DFT results

formula  symmetry  theory  result
In2SnTe2  C2/m  r2SCAN+rVV10  mean Bader charge on indium atoms 0.43 e; mean Bader charge on tin atoms 0.59 e; mean Bader charge on tellurium atoms -0.73 e
monoclinic K2TlGdI6  C2, monoclinic  r2SCAN+rVV10  11 component of the elastic stiffness tensor in Voigt notation 16.9 GPa; 12 component of the elastic stiffness tensor in Voigt notation 6.6 GPa; 13 component of the elastic stiffness tensor in Voigt notation 5.5 GPa; 22 component of the elastic stiffness tensor in Voigt notation 21.2 GPa; 23 component of the elastic stiffness tensor in Voigt notation 7.5 GPa; 33 component of the elastic stiffness tensor in Voigt notation 10.7 GPa
orthorhombic Pd2AuGa  Fmmm, orthorhombic  r2SCAN  occupation n_4p per Ga atom 2.0; occupied Ga 4p band centre relative to EF -4.37 eV
Bi6TeO12  R-3  r2SCAN  elastic shear modulus 25.8 GPa; elastic modulus 68.9 GPa; negative ratio of transverse to axial strain 0.34; calculated density 8.79 g cm⁻³; bulk modulus (K) 66.9 GPa; universal elastic anisotropy index 3.9
monoclinic La2YScBi4  P2/m, monoclinic  r2SCAN+rVV10  La 5d contribution to N(EF) in states per eV per La atom 0.14; La 4f contribution to N(EF) in states per eV per La atom 0.032; Y 4d contribution to N(EF) in states per eV per Y atom 0.11; Sc 3d contribution to N(EF) in states per eV per Sc atom 0.12; Bi 6s contribution to N(EF) in states per eV per Bi atom 0.00; Bi 6p contribution to N(EF) in states per eV per Bi atom 0.079
tetragonal V5B2S  I4/mcm, tetragonal  r2SCAN  CIELAB lightness L* 79; CIELAB a* 0.00; b* value 2; C* 2
monoclinic RbCoScS3  P2_1/m, monoclinic  HSE06  calculated direct gap Eg^dir 2.74 eV
hexagonal Hf4InAlN2  P-6m2, hexagonal  r2SCAN  plasma frequency ωp 3.94 eV; √⟨v_F²⟩ 5.63 ×10⁵ m/s; ρ0 × λ 18.5 ×10⁻¹⁶ Ω m²; lowest plasma frequency ωp 2.77 eV; maximum plasma frequency 4.41 eV; resistivity–mean free path product along the best axis 15.4 ×10⁻¹⁶ Ω m²
hexagonal Hf6GaAs2  P-62m, hexagonal  r2SCAN  unscreened intraband plasma energy 2.40 eV; smallest principal Drude plasma energy ħω_p 1.57 eV; ħω of the lowest plasmon 18.38 eV; solar absorptance at zero transmittance 45 %; VLT (10 nm film) 19 %; hyperbolic spectral bandwidth Δ(ħω) 0.00 eV
orthorhombic Mn3Fe2O8  Pmn2_1, orthorhombic  r2SCAN+U  electron effective mass me* along the a direction 2.1 m0; me* along c 3.0 m0; electron m* (∥ b) 6.4 m0
Sr2Cu15Zn2  R-3m  r2SCAN  occupation n_3d per Cu atom 9.8; occupied Cu 3d band centre relative to EF -3.12 eV; occupation n_3d per Zn atom 10; occupied Zn 3d band centre relative to EF -7.74 eV
tetragonal Au6InGa  P4/mmm, tetragonal  HSE06  calculated VBM–CBM gap 0.00 eV
monoclinic CaSc2Po4  P2/m, monoclinic  r2SCAN+rVV10 shifted to the HSE06 gap  calculated E_onset − Eg 0.82 eV; photon energy at which the direct absorption coefficient reaches 10 μm⁻¹ 1.80 eV; coefficient of direct absorption for 589 nm light 23 per μm; ideal PCE at 0.5 μm absorber thickness (direct transitions only) 11.8 %
hexagonal Zr2VMn3  P6_3/mmc, hexagonal  r2SCAN  unscreened intraband plasma energy 2.73 eV; smallest principal Drude plasma energy ħω_p 2.59 eV; ħω of the lowest plasmon 9.37 eV; solar absorptance at zero transmittance 43 %; VLT (10 nm film) 21 %; hyperbolic spectral bandwidth Δ(ħω) 0.00 eV
orthorhombic LaPd2Au2Zn  Cmmm, orthorhombic  r2SCAN  EFG Vzz (La) 12.9 ×10²¹ V/m²; η of the EFG at La 0.23; La quadrupolar coupling constant CQ (absolute value) 64.4 MHz; frequency of the uppermost La NQR line 13.7 MHz; EFG Vzz (Pd) 9.67 ×10²¹ V/m²; η of the EFG at Pd 0.55
orthorhombic CsRbGa2As2O7  Imm2, orthorhombic  r2SCAN  hole eff. mass (b direction) 1.1 m0; hole effective mass along the a axis 9.3 m0; c-axis hole effective mass 29 m0
orthorhombic Sr3YbMn2O8  Amm2, orthorhombic  r2SCAN+U  Fermi-level density of states g(EF) in the presence of SOC 0.33 per eV per atom
tetragonal MgZnGa6  P4/mmm, tetragonal  r2SCAN  D(EF) 0.27 per eV per atom
tetragonal CeRhGe3  I4mm, tetragonal  r2SCAN  occupation n_4s per Ge atom 1.4; occupied Ge 4s band centre relative to EF -8.73 eV; occupation n_4p per Ge atom 2.6; occupied Ge 4p band centre relative to EF -3.55 eV
YCuZnAl  F-43m  r2SCAN  mean Y Bader volume 14.7 Å3; mean Cu Bader volume 19.0 Å3; mean Zn Bader volume 19.4 Å3; mean Al Bader volume 15.7 Å3
monoclinic CaPt6B3  Cm, monoclinic  r2SCAN  CIELAB lightness L* 80; CIELAB a* 2; b* value 4; C* 4
monoclinic Ca2PbF8  C2/m, monoclinic  r2SCAN  EFG Vzz (Ca) -1.95 ×10²¹ V/m²; η of the EFG at Ca 0.61; Ca quadrupolar coupling constant CQ (absolute value) 1.92 MHz; frequency of the uppermost Ca NQR line 0.396 MHz; EFG Vzz (Pb) -16.5 ×10²¹ V/m²; η of the EFG at Pb 0.12
triclinic Ga3V8Mo4S24  P1, triclinic  r2SCAN  E_form -1.07 eV per atom
trigonal BaMnTeO6  P312, trigonal  r2SCAN+U  calculated direct gap Eg^dir 3.00 eV; calculated E_gap with SO coupling 2.95 eV